Calculated properties

LAK on r2SCAN geometries gives an O atom (neighbours Ga at 1.89 Å (which has 4 O), Ga at 2.08 Å (5 O), In at 2.27 Å (6 O), In at 2.31 Å (4 O); 2.75 Å from the defect) at an O vacancy holding one H (charge 0; as H on metal; the missing O was bonded to 1 In, 1 Ga and 1 Zn; nearest metals Ga at 1.8 Å, Zn at 2.1 Å, In at 2.5 Å, Zn at 2.7 Å and Zn at 3.2 Å) in non-crystalline InGaZnO4 (remark: not checked against measurements; a learned potential made the glass; it may ionize in a larger cell; this form is never the stable one in HSE06) a ¹⁷O isotropic hyperfine coupling constant of -83.0 MHz, a ¹⁷O hyperfine tensor eigenvalue closest to zero of -74.0 MHz, a ¹⁷O hyperfine tensor eigenvalue of second-largest magnitude of -74.0 MHz and a largest-magnitude principal value of the ¹⁷O hyperfine tensor of -102 MHz. LAK on r2SCAN geometries gives an O atom (neighbours Ga at 1.83 Å (which has 5 O), Ga at 1.90 Å (5 O), In at 2.11 Å (4 O); 3.2 Å from the defect) at an O vacancy (charge +1; the missing O was bonded to 1 In and 3 Ga; nearest metals Ga at 2.1 Å, In at 2.1 Å, Ga at 2.2 Å, Ga at 2.4 Å and Ga at 3.2 Å) in indium gallium oxide (amorphous, 1 In per 2 Ga) (remark: not checked against measurements; a learned potential made the glass; it may ionize in a larger cell; this form is never the stable one in HSE06) a ¹⁷O isotropic hyperfine coupling constant of -85.0 MHz, a ¹⁷O hyperfine tensor eigenvalue closest to zero of -74.0 MHz, a ¹⁷O hyperfine tensor eigenvalue of second-largest magnitude of -74.0 MHz and a largest-magnitude principal value of the ¹⁷O hyperfine tensor of -107 MHz. HSE06 on r2SCAN geometries predicts that an O atom (neighbours Ga at 1.88 Å (which has 2 O), Zn at 2.04 Å (4 O), Zn at 2.19 Å (5 O), In at 2.29 Å (6 O); 3.13 Å from the defect) at an O vacancy holding one H (charge 0; as H on metal; the missing O was bonded to 1 In, 1 Ga and 1 Zn; nearest metals Zn at 2.0 Å, Ga at 2.2 Å, In at 2.2 Å, Ga at 3.0 Å and Zn at 3.5 Å) in amorphous multicomponent oxide with In, Ga and Zn cations in a mole ratio of 2:1:1 (remark: not checked against measurements; a learned potential made the glass; the structure isn't a minimum in HSE06; it may ionize in a larger cell; this form is never the stable one in HSE06) has a ¹⁷O isotropic hyperfine coupling constant of -76.0 MHz, a ¹⁷O hyperfine tensor eigenvalue closest to zero of -57.0 MHz, a ¹⁷O hyperfine tensor eigenvalue of second-largest magnitude of -58.0 MHz and a largest-magnitude principal value of the ¹⁷O hyperfine tensor of -113 MHz. r²SCAN predicts that an O atom (neighbours Zn at 1.98 Å (which has 4 O), In at 2.13 Å (4 O), In at 2.26 Å (6 O), In at 2.34 Å (5 O); 2.13 Å from the defect) at an O vacancy holding one H (charge 0; as H on metal; the missing O was bonded to 1 In, 1 Ga and 2 Zn; nearest metals Zn at 1.9 Å, Ga at 2.0 Å, In at 2.1 Å, Zn at 2.3 Å and Zn at 3.4 Å) in amorphous multicomponent oxide with In, Ga and Zn cations in a mole ratio of 1:1:2 (remark: not checked against measurements; a learned potential made the glass; it may ionize in a larger cell; this form is never the stable one in HSE06) has a ¹⁷O isotropic hyperfine coupling constant of -61.5 MHz, a ¹⁷O hyperfine tensor eigenvalue closest to zero of -50.0 MHz, a ¹⁷O hyperfine tensor eigenvalue of second-largest magnitude of -50.1 MHz and a largest-magnitude principal value of the ¹⁷O hyperfine tensor of -84.5 MHz. r²SCAN gives an O atom (neighbours Zn at 2.05 Å (which has 5 O), Zn at 2.21 Å (4 O), In at 2.23 Å (6 O), In at 2.37 Å (6 O); 2.5 Å from the defect) at interstitial H (charge 0; as H on metal; nearest metals Zn at 1.7 Å, In at 2.2 Å, Zn at 2.6 Å, Ga at 3.0 Å and Ga at 3.2 Å) in amorphous In-Ga-Zn oxide (In:Ga:Zn = 5:1:3) (remark: a learned potential made the glass; the structure isn't a minimum in HSE06; this form is never the stable one in HSE06) a ¹⁷O isotropic hyperfine coupling constant of -35.9 MHz, a ¹⁷O hyperfine tensor eigenvalue closest to zero of -11.3 MHz, a ¹⁷O hyperfine tensor eigenvalue of second-largest magnitude of -11.8 MHz and a largest-magnitude principal value of the ¹⁷O hyperfine tensor of -84.5 MHz. LAK on r2SCAN geometries predicts that an O atom (neighbours Ga at 1.84 Å (which has 3 O), Ga at 1.92 Å (5 O), Zn at 2.12 Å (4 O), In at 2.58 Å (6 O); 3.24 Å from the defect) at an O vacancy (charge +1; the missing O was bonded to 2 Ga and 1 Zn; nearest metals Ga at 1.9 Å, Ga at 1.9 Å, Zn at 2.8 Å, Ga at 3.2 Å and Ga at 3.3 Å) in amorphous multicomponent oxide with In, Ga and Zn cations in a mole ratio of 1:3:2 (remark: not checked against measurements; a learned potential made the glass; this form is never the stable one in HSE06) has a ¹⁷O isotropic hyperfine coupling constant of -27.7 MHz, a ¹⁷O hyperfine tensor eigenvalue closest to zero of -12.3 MHz, a ¹⁷O hyperfine tensor eigenvalue of second-largest magnitude of -12.6 MHz and a largest-magnitude principal value of the ¹⁷O hyperfine tensor of -58.3 MHz. HSE06 on r2SCAN geometries predicts that an O atom (neighbours Zn at 1.91 Å (which has 3 O), Zn at 1.93 Å (4 O), Zn at 1.98 Å (4 O), Zn at 2.02 Å (4 O); 3.24 Å from the defect) at an O vacancy (charge +1; the missing O was bonded to 4 Zn; nearest metals Zn at 1.8 Å, Zn at 2.0 Å, Zn at 2.1 Å, Ga at 2.9 Å and Zn at 3.0 Å) in amorphous Ga-Zn oxide (Ga:Zn = 1:2) (remark: not checked against measurements; a learned potential made the glass; this form is never the stable one in HSE06) has a ¹⁷O isotropic hyperfine coupling constant of -19.8 MHz, a ¹⁷O hyperfine tensor eigenvalue closest to zero of -12.7 MHz, a ¹⁷O hyperfine tensor eigenvalue of second-largest magnitude of -12.8 MHz and a largest-magnitude principal value of the ¹⁷O hyperfine tensor of -34.0 MHz. HSE06 on r2SCAN geometries predicts that an O atom (neighbours Zn at 1.99 Å (which has 3 O), Zn at 2.03 Å (4 O), Zn at 2.06 Å (4 O), In at 2.24 Å (6 O); 2.49 Å from the defect) with the most spin in its sphere at interstitial H (charge 0; as H on metal; nearest metals Zn at 1.7 Å, Zn at 1.7 Å, In at 2.8 Å, Zn at 3.0 Å and In at 3.0 Å) in indium zinc oxide (amorphous, 1 In per 5 Zn) (remark: a learned potential made the glass; the structure isn't a minimum in HSE06; this form is never the stable one in HSE06) has a ¹⁷O isotropic hyperfine coupling constant of -14.0 MHz, a ¹⁷O hyperfine tensor eigenvalue closest to zero of 36.0 MHz, a ¹⁷O hyperfine tensor eigenvalue of second-largest magnitude of 37.0 MHz and a largest-magnitude principal value of the ¹⁷O hyperfine tensor of -116 MHz. HSE06 on r2SCAN geometries gives an O atom (neighbours Zn at 1.94 Å (which has 3 O), Zn at 1.95 Å (4 O), In at 2.07 Å (6 O), Zn at 2.17 Å (5 O); 3.28 Å from the defect) at an O vacancy (charge +1; the missing O was bonded to 4 Zn; nearest metals Zn at 1.8 Å, Zn at 1.9 Å, Zn at 2.0 Å, Zn at 3.0 Å and Zn at 3.3 Å) in amorphous multicomponent oxide with In, Ga and Zn cations in a mole ratio of 1:1:4 (remark: not checked against measurements; a learned potential made the glass; it may ionize in a larger cell; this form is never the stable one in HSE06) a ¹⁷O isotropic hyperfine coupling constant of -56.3 MHz, a ¹⁷O hyperfine tensor eigenvalue closest to zero of -50.5 MHz, a ¹⁷O hyperfine tensor eigenvalue of second-largest magnitude of -51.0 MHz and a largest-magnitude principal value of the ¹⁷O hyperfine tensor of -67.5 MHz. HSE06 on r2SCAN geometries gives an O atom (neighbours Ga at 1.80 Å (which has 4 O), Zn at 1.89 Å (3 O), Zn at 2.05 Å (4 O); 2.66 Å from the defect) at an O vacancy holding two H (charge +1; as two H on metals; the missing O was bonded to 2 In, 1 Ga and 1 Zn; nearest metals In at 2.1 Å, In at 2.1 Å, Ga at 2.3 Å, Zn at 2.8 Å and Ga at 3.3 Å) in amorphous In-Ga-Zn oxide (In:Ga:Zn = 3:1:2) (remark: a learned potential made the glass; this form is never the stable one in HSE06) a ¹⁷O isotropic hyperfine coupling constant of -15.3 MHz, a ¹⁷O hyperfine tensor eigenvalue closest to zero of 2.0 MHz, a ¹⁷O hyperfine tensor eigenvalue of second-largest magnitude of 2.2 MHz and a largest-magnitude principal value of the ¹⁷O hyperfine tensor of -50.0 MHz. HSE06 on r2SCAN geometries predicts that an O atom (neighbours Zn at 1.89 Å (which has 4 O), Zn at 1.96 Å (4 O), In at 2.19 Å (6 O), In at 2.39 Å (6 O); 2.31 Å from the defect) with the most spin in its sphere at interstitial H (charge 0; as H on metal; nearest metals Zn at 1.8 Å, In at 2.0 Å, Zn at 3.1 Å, In at 3.1 Å and Zn at 3.1 Å) in amorphous multicomponent oxide with In, Ga and Zn cations in a mole ratio of 4:2:3 (remark: a learned potential made the glass; the structure isn't a minimum in HSE06; this form is never the stable one in HSE06) has a ¹⁷O isotropic hyperfine coupling constant of -27.0 MHz, a ¹⁷O hyperfine tensor eigenvalue closest to zero of 17.0 MHz, a ¹⁷O hyperfine tensor eigenvalue of second-largest magnitude of 17.0 MHz and a largest-magnitude principal value of the ¹⁷O hyperfine tensor of -117 MHz. LAK on r2SCAN geometries gives an O atom (neighbours Ga at 1.89 Å (which has 5 O), Ga at 1.89 Å (4 O), Ga at 1.94 Å (4 O); 2.77 Å from the defect) at an O vacancy (charge +1; the missing O was bonded to 3 Ga; nearest metals Ga at 1.7 Å, Ga at 2.1 Å, Ga at 2.4 Å, Ga at 2.6 Å and Ga at 3.3 Å) in non-crystalline Ga2O3 (remark: not checked against measurements; a learned potential made the glass; this form is never the stable one in HSE06) a ¹⁷O isotropic hyperfine coupling constant of -74.8 MHz, a ¹⁷O hyperfine tensor eigenvalue closest to zero of -64.1 MHz, a ¹⁷O hyperfine tensor eigenvalue of second-largest magnitude of -64.3 MHz and a largest-magnitude principal value of the ¹⁷O hyperfine tensor of -96.0 MHz. r²SCAN predicts that an O atom (neighbours In at 2.10 Å (which has 6 O), In at 2.12 Å (4 O), In at 2.18 Å (6 O); 3.3 Å from the defect) at an O vacancy (charge +1; the missing O was bonded to 2 In and 2 Zn; nearest metals Zn at 1.9 Å, In at 2.0 Å, In at 2.1 Å, Zn at 2.3 Å and Zn at 3.1 Å) in amorphous In-Zn oxide (In:Zn = 1:1) (remark: not checked against measurements; a learned potential made the glass; it may ionize in a larger cell; this form is never the stable one in HSE06) has a ¹⁷O isotropic hyperfine coupling constant of -33.5 MHz, a ¹⁷O hyperfine tensor eigenvalue closest to zero of -24.1 MHz, a ¹⁷O hyperfine tensor eigenvalue of second-largest magnitude of -24.4 MHz and a largest-magnitude principal value of the ¹⁷O hyperfine tensor of -52.0 MHz. r²SCAN predicts that an O atom (neighbours Zn at 1.92 Å (which has 3 O), Zn at 1.93 Å (3 O), Zn at 1.93 Å (4 O), Zn at 2.28 Å (4 O); 3.29 Å from the defect) at an O vacancy (charge +1; the missing O was bonded to 4 Zn; nearest metals Zn at 1.8 Å, Zn at 2.3 Å, Zn at 2.5 Å, Zn at 2.7 Å and Zn at 3.1 Å) in gallium zinc oxide (amorphous, 1 Ga per 5 Zn) (remark: not checked against measurements; a learned potential made the glass; it may ionize in a larger cell; this form is never the stable one in HSE06) has a ¹⁷O isotropic hyperfine coupling constant of -36.6 MHz, a ¹⁷O hyperfine tensor eigenvalue closest to zero of -30.4 MHz, a ¹⁷O hyperfine tensor eigenvalue of second-largest magnitude of -30.5 MHz and a largest-magnitude principal value of the ¹⁷O hyperfine tensor of -48.9 MHz. LAK on r2SCAN geometries predicts that an O atom (neighbours Ga at 1.85 Å (which has 3 O), Ga at 1.88 Å (4 O), Zn at 1.98 Å (5 O); 2.97 Å from the defect) at an O vacancy (charge +1; the missing O was bonded to 1 In, 1 Ga and 1 Zn; nearest metals Ga at 2.1 Å, In at 2.1 Å, Zn at 2.5 Å, Zn at 3.2 Å and Ga at 3.4 Å) in amorphous multicomponent oxide with In, Ga and Zn cations in a mole ratio of 1:3:6 (remark: not checked against measurements; a learned potential made the glass; this form is never the stable one in HSE06) has a ¹⁷O isotropic hyperfine coupling constant of -71.8 MHz, a ¹⁷O hyperfine tensor eigenvalue closest to zero of -60.7 MHz, a ¹⁷O hyperfine tensor eigenvalue of second-largest magnitude of -60.8 MHz and a largest-magnitude principal value of the ¹⁷O hyperfine tensor of -93.8 MHz. LAK on r2SCAN geometries gives an O atom (neighbours Ga at 1.83 Å (which has 4 O), Ga at 1.85 Å (4 O), In at 2.18 Å (5 O); 3.12 Å from the defect) at an O vacancy (charge +1; the missing O was bonded to 1 In and 2 Ga; nearest metals Ga at 2.1 Å, In at 2.1 Å, Ga at 2.6 Å, Ga at 2.9 Å and Ga at 3.4 Å) in indium gallium oxide (amorphous, 1 In per 5 Ga) (remark: not checked against measurements; a learned potential made the glass; it may ionize in a larger cell; this form is never the stable one in HSE06) a ¹⁷O isotropic hyperfine coupling constant of -61.3 MHz, a ¹⁷O hyperfine tensor eigenvalue closest to zero of -58.2 MHz, a ¹⁷O hyperfine tensor eigenvalue of second-largest magnitude of -58.6 MHz and a largest-magnitude principal value of the ¹⁷O hyperfine tensor of -67.2 MHz. r²SCAN predicts that an O atom (neighbours Ga at 1.88 Å (which has 4 O), In at 2.05 Å (5 O), In at 2.23 Å (6 O); 2.46 Å from the defect) at an O vacancy (charge +1; the missing O was bonded to 1 In and 2 Ga; nearest metals Ga at 1.7 Å, Ga at 2.0 Å, In at 2.3 Å, In at 3.5 Å and In at 3.5 Å) in amorphous In-Ga oxide (In:Ga = 1:1) (remark: not checked against measurements; a learned potential made the glass; this form is never the stable one in HSE06) has a ¹⁷O isotropic hyperfine coupling constant of -63.4 MHz, a ¹⁷O hyperfine tensor eigenvalue closest to zero of -52.7 MHz, a ¹⁷O hyperfine tensor eigenvalue of second-largest magnitude of -53.5 MHz and a largest-magnitude principal value of the ¹⁷O hyperfine tensor of -84.0 MHz. HSE06 on r2SCAN geometries gives an O atom (neighbours Zn at 1.91 Å (which has 4 O), Zn at 1.92 Å (3 O), In at 2.07 Å (5 O); 2.58 Å from the defect) at interstitial H (charge 0; as H on metal; nearest metals Zn at 1.7 Å, Zn at 1.8 Å, Ga at 2.9 Å, In at 3.0 Å and Zn at 3.1 Å) in amorphous In-Ga-Zn oxide (In:Ga:Zn = 5:1:6) (remark: a learned potential made the glass; the structure isn't a minimum in HSE06; this form is never the stable one in HSE06) a ¹⁷O isotropic hyperfine coupling constant of -15.4 MHz, a ¹⁷O hyperfine tensor eigenvalue closest to zero of 8.1 MHz, a ¹⁷O hyperfine tensor eigenvalue of second-largest magnitude of 8.2 MHz and a largest-magnitude principal value of the ¹⁷O hyperfine tensor of -62.6 MHz. r²SCAN predicts that an O atom (neighbours Ga at 1.90 Å (which has 3 O), Ga at 1.91 Å (5 O), Ga at 1.97 Å (5 O); 3.41 Å from the defect) at an O vacancy (charge +1; the missing O was bonded to 3 Ga; nearest metals Ga at 1.9 Å, Ga at 2.1 Å, Ga at 2.4 Å, Ga at 2.4 Å and Ga at 3.2 Å) in gallium zinc oxide (amorphous, 5 Ga per 1 Zn) (remark: not checked against measurements; a learned potential made the glass; this form is never the stable one in HSE06) has a ¹⁷O isotropic hyperfine coupling constant of -62.6 MHz, a ¹⁷O hyperfine tensor eigenvalue closest to zero of -49.9 MHz, a ¹⁷O hyperfine tensor eigenvalue of second-largest magnitude of -50.1 MHz and a largest-magnitude principal value of the ¹⁷O hyperfine tensor of -87.7 MHz. HSE06 on r2SCAN geometries gives an O atom (neighbours Zn at 2.02 Å (which has 4 O), In at 2.20 Å (5 O), In at 2.26 Å (4 O), In at 2.28 Å (6 O); 2.2 Å from the defect) at an O vacancy (charge +1; the missing O was bonded to 3 In and 1 Ga; nearest metals In at 1.6 Å, Ga at 2.0 Å, In at 2.5 Å, In at 2.7 Å and Zn at 3.3 Å) in amorphous multicomponent oxide with In, Ga and Zn cations in a mole ratio of 3:2:1 (remark: not checked against measurements; a learned potential made the glass; it may ionize in a larger cell; this form is never the stable one in HSE06) a ¹⁷O isotropic hyperfine coupling constant of -108 MHz, a ¹⁷O hyperfine tensor eigenvalue closest to zero of -104 MHz, a ¹⁷O hyperfine tensor eigenvalue of second-largest magnitude of -105 MHz and a largest-magnitude principal value of the ¹⁷O hyperfine tensor of -115 MHz. LAK on r2SCAN geometries predicts that an O atom (neighbours Ga at 1.83 Å (which has 3 O), Ga at 2.01 Å (5 O), Ga at 2.01 Å (5 O); 2.84 Å from the defect) at an O vacancy (charge +1; the missing O was bonded to 1 Ga and 2 Zn; nearest metals Ga at 1.6 Å, Zn at 1.8 Å, Zn at 2.3 Å, Ga at 3.1 Å and Ga at 3.5 Å) in amorphous Ga-Zn oxide (Ga:Zn = 1:1) (remark: not checked against measurements; a learned potential made the glass; this form is never the stable one in HSE06) has a ¹⁷O isotropic hyperfine coupling constant of -26.9 MHz, a ¹⁷O hyperfine tensor eigenvalue closest to zero of -17.0 MHz, a ¹⁷O hyperfine tensor eigenvalue of second-largest magnitude of -17.5 MHz and a largest-magnitude principal value of the ¹⁷O hyperfine tensor of -46.3 MHz. r²SCAN gives an O atom (neighbours Zn at 1.99 Å (which has 4 O), Zn at 1.99 Å (4 O), Zn at 1.99 Å (4 O), In at 2.28 Å (6 O); H at 2.17 Å; 2.17 Å from the defect) at interstitial H (charge 0; as H on metal; nearest metals Zn at 1.7 Å, In at 2.0 Å, Zn at 2.3 Å, In at 2.8 Å and In at 2.9 Å) in indium zinc oxide (amorphous, 1 In per 2 Zn) (remark: a learned potential made the glass; the structure isn't a minimum in HSE06; this form is never the stable one in HSE06) a ¹⁷O isotropic hyperfine coupling constant of -39.0 MHz, a ¹⁷O hyperfine tensor eigenvalue closest to zero of -11.0 MHz, a ¹⁷O hyperfine tensor eigenvalue of second-largest magnitude of -12.0 MHz and a largest-magnitude principal value of the ¹⁷O hyperfine tensor of -93.0 MHz. r²SCAN gives an O atom (neighbours In at 2.06 Å (which has 5 O), In at 2.07 Å (5 O), In at 2.14 Å (5 O); 1.8 Å from the defect) at an O vacancy holding one H (charge 0; as H on metal; the missing O was bonded to 4 In; nearest metals In at 1.9 Å, In at 2.0 Å, In at 2.4 Å, In at 3.8 Å and In at 3.8 Å) in indium gallium oxide (amorphous, 3 In per 1 Ga) (remark: not checked against measurements; a learned potential made the glass; it may ionize in a larger cell; this form is never the stable one in HSE06) a ¹⁷O isotropic hyperfine coupling constant of -46.8 MHz, a ¹⁷O hyperfine tensor eigenvalue closest to zero of -40.5 MHz, a ¹⁷O hyperfine tensor eigenvalue of second-largest magnitude of -41.2 MHz and a largest-magnitude principal value of the ¹⁷O hyperfine tensor of -58.6 MHz. HSE06 on r2SCAN geometries predicts that an O atom (neighbours Ga at 1.84 Å (which has 4 O), Zn at 2.06 Å (4 O), In at 2.25 Å (6 O); 2.88 Å from the defect) at interstitial H (charge 0; as H on metal; nearest metals Zn at 1.6 Å, Ga at 2.6 Å, Zn at 3.2 Å, Ga at 3.4 Å and In at 3.4 Å) in amorphous multicomponent oxide with In, Ga and Zn cations in a mole ratio of 1:2:1 (remark: a learned potential made the glass; the structure isn't a minimum in HSE06; this form is never the stable one in HSE06) has a ¹⁷O isotropic hyperfine coupling constant of -26.9 MHz, a ¹⁷O hyperfine tensor eigenvalue closest to zero of -12.8 MHz, a ¹⁷O hyperfine tensor eigenvalue of second-largest magnitude of -13.1 MHz and a largest-magnitude principal value of the ¹⁷O hyperfine tensor of -54.6 MHz.